First-principles data

diamond cubic Si in Fd-3m, Pt on Si's site next to interstitial C; HSE06 (remark: Pt_Si–C_i can rearrange into a lower defect); E$_{b}$ for (Pt$_\text{Si}$-C$_\text{i}$)[+1] formed from Pt$_\text{Si}$[+1] + C$_\text{i}$[0] (isolated defects minus complex): 1.47 eV; E$_{b}$ for (Pt$_\text{Si}$-C$_\text{i}$)[-1] formed from Pt$_\text{Si}$[-1] + C$_\text{i}$[0] (isolated defects minus complex): 1.85 eV
scheelite-type calcium wolframate, substitutional fluorine impurity at the oxygen site, in the growth limit that most favours this defect; r²SCAN with HSE06 band edges; ΔH$_{f}$ (E$_{F}$ = E$_{VBM}$ + E$_{g}$/2): 0.40 eV